* Pt<sub>2</sub>Cu<sub>3</sub> [R-3m]: PBEsol density of states within about 0.2 eV of the Fermi level 0.458 states/eV per atom
* C6H5NO2 [P-1]: rVV10 calculated smallest direct gap 3.174 eV
* CH<sub>7</sub>N<sub>7</sub>O<sub>4</sub> [Pc], +1.2% isotropic strain within the (001) plane: r2SCAN+D4 (remark: doubtful) mean electron mass 7.28 m_e
* In4TeSeS2 [P1], Cm order with 30% unlike pairs: MACE-MPA-0+D3(BJ) (machine-learned potential) energy relative to the Cm order with 50% unlike pairs 14.17 meV/atom
* Fe<sub>6</sub>BSi<sub>2</sub> [P-62m]: PBEsol+DMFT largest lasting moment of a d shell in the paramagnet 1.535 μB, largest instantaneous moment of a d shell 2.146 μB, mass enhancement of the quasiparticles 3.489
* TiNiGe [P-62m], +1.6% isotropic strain within the (10-10) plane: PET-MAD-S 1.6 (machine-learned potential) energy relative to the unstrained cell 5.578 meV/atom, mean in-plane stress, positive in tension 3.969 GPa
* Hf<sub>2</sub>CrMoN<sub>2</sub> [Amm2]: PBEsol transverse speed of sound in a polycrystal 2.838 km/s, elastic Debye temperature 403.9 K
* NiSn [C2/m]: r2SCAN energy of formation -0.2 eV/atom; vs observed: NiSn (phase not stated): formation enthalpy -62.7 kJ/mol (298 K)